First-principles data

- Gd4 O12 Zr3 [P-1, No. 2]: r2SCAN bulk modulus divided by modulus of rigidity 2.14, longitudinal speed of sound 6.21 km s⁻¹, sound velocity v_T (shear mode) 3.33 km s⁻¹, average sound velocity 3.72 km s⁻¹, Debye temp. 463 K, minimum lattice thermal conductivity 1.3 W m-1 K-1